First-principles data

1. 2H-WS2 (space group P63/mmc) with As replacing 2.08% of the S atoms (7.7×10²⁰ cm⁻³), bulk layered crystal, periodic array of neutral dopants, at the undoped r2SCAN+rVV10 lattice, no spin-orbit coupling: LAK on r²SCAN+rVV10 geometries (remark: not checked against measurements) penetration of the Fermi level into the valence band of the impurity-free host with as many holes in a uniform negative background 0.437 eV
2. SiGe (F-43m) with In replacing 1.56% of the Si atoms (3.7×10²⁰ cm⁻³), ordered alloy, periodic array of neutral dopants, at the undoped r2SCAN lattice, no spin-orbit coupling: TASK on r²SCAN geometries (remark: not checked against measurements) penetration of the Fermi level into the valence band of the impurity-free host with as many holes in a uniform negative background 0.213 eV
3. Si3Ge (P-4m2) with In on 2.08% of the Si sites (7.5×10²⁰ cm⁻³), ordered alloy, periodic array of neutral dopants, site beside 2 Si and 2 Ge, at the undoped r2SCAN lattice, site symmetry mm2, no spin-orbit coupling: LAK on r²SCAN geometries (remark: not checked against measurements; another form is close in energy, and other methods may prefer it) hole Fermi energy measured down from the top of the valence band 0.222 eV, energy difference between the conduction band edge and the Fermi level (Ec − EF) 1.018 eV
4. 2H-WSe2 (P63/mmc) with Ta on 3.12% of the W sites (5.0×10²⁰ cm⁻³), bulk layered crystal, periodic array of neutral dopants, at the undoped r2SCAN+rVV10 lattice, no spin-orbit coupling: LAK on r²SCAN+rVV10 geometries (remark: not checked against measurements; the sampled k-points may miss some valleys) hole Fermi energy measured down from the top of the valence band 0.232 eV, energy difference between the conduction band edge and the Fermi level (Ec − EF) 1.397 eV
5. GaAs (F-43m) with Si on 3.12% of the As sites (6.9×10²⁰ cm⁻³), periodic array of neutral dopants, at the undoped r2SCAN lattice, no spin-orbit coupling: LAK on r²SCAN geometries (remark: not checked against measurements) penetration of the Fermi level into the valence band of the impurity-free host with as many holes in a uniform negative background 0.221 eV
6. Al-substituted 3C-SiC (F-43m, 1.56% of the Si sublattice, dopant concentration 7.6×10²⁰ cm⁻³), periodic array of neutral dopants, at the undoped r2SCAN lattice, no spin-orbit coupling: HSE06 on r²SCAN geometries (remark: not checked against measurements) hole Fermi energy measured down from the top of the valence band 0.098 eV, energy difference between the conduction band edge and the Fermi level (Ec − EF) 2.261 eV
7. Ge (Fd-3m) with Ga on 1.56% of the Ge sites (6.8×10²⁰ cm⁻³), periodic array of neutral dopants, at the undoped r2SCAN lattice, no spin-orbit coupling, conduction band edge taken at L: TASK on r²SCAN geometries (remark: not checked against measurements) penetration of the Fermi level into the valence band of the impurity-free host with as many holes in a uniform negative background 0.360 eV
8. P-4m2 Si3Ge with 2.5×10²⁰ In atoms/cm³ occupying 2.08% of the Ge positions, ordered alloy, periodic array of neutral dopants, at the undoped r2SCAN lattice, no spin-orbit coupling: LAK on r²SCAN geometries (remark: not checked against measurements) valence band maximum minus Fermi energy for the pristine crystal with an equal number of holes in the rigid-band picture 0.143 eV, DOS at the Fermi level in the rigid-band approximation (undoped host, same hole density) 2.9e+21 per eV per cm³